- CaSn2Br6 in C2/m, sheet, 1 layer: DFT-LDA ionization potential 6.66 eV
- ordered Cs0.5Rb0.5Au(110) surface in Amm2, 12.1 Å film: r2SCAN meta-GGA ionization potential 2.95 eV
- RuCoNiAl(100) surface in I-4m2, 3.6 Å film: r2SCAN meta-GGA net moment 0.80 μB per atom
- beta-Ga2O3: SOGGA11 calculated widest gap near the Fermi level 2.875 eV, calculated gap between filled and empty levels 2.875 eV [measured: band gap 4.9 eV (monoclinic)]
- Na3Pt10Si5 in R32: DFT (PBEsol) density of states within about 0.4 eV of the Fermi level 0.355 states/eV per atom
- ScZrGa4 in Imm2: HISS density of states within about 0.4 eV of the Fermi level 0.299 states/eV per atom
- HfTiS3Se in Pm: DFT (PBEsol) density of states within about 0.4 eV of the Fermi level 0.191 states/eV per atom
- HfZr3S8, As substituting for S (next to 3 Zr) in a sheet, 1 in 24: r2SCAN meta-GGA lattice constant a 7.344 Å, height between the outermost atoms 3.115 Å, mean distance from the doped site to its 3 nearest neighbours 2.698 Å, change in area per atom -0.322 %
- BaFe2H6(10-11) surface in P6/mmm, 9.2 Å film: PBEsol+DMFT largest lasting moment of a d shell in the paramagnet 2.545 μB, largest instantaneous moment of a d shell 2.724 μB
- K2Na2HgAs2(0001) surface in R-3m, 9.4 Å film: DFT (PBEsol) ionization potential 2.17 eV
- HfAuIn in I4/mmm, (110) surface, 9.5 Å film: DFT (PBEsol) surface energy 1.25 J/m²
- TaNb5Mo6 in C2/m: r2SCAN meta-GGA density of states within about 0.4 eV of the Fermi level 0.690 states/eV per atom
- NiAl3 in Pnma, Pb_Al (3-fold site), 1 in 24: r2SCAN meta-GGA substitution energy 2.17 eV
- Zr6RuTe2 in P31m, neutral Ru_Zr (14-fold site), 27-atom cell: HISS density of states within about 0.4 eV of the Fermi level 0.496 states/eV per atom
- SnSiTe3 in C2/m: TASK (remark: doubtful: the gap is so narrow that the bands may be crossed or inverted) calculated smallest direct gap 0.513 eV
- SrRh6Ge3Si in P-6m2, neutral C_i, 33-atom cell, from the pure elements: PET-OMat-S (machine-learned potential) defect formation energy 2.04 eV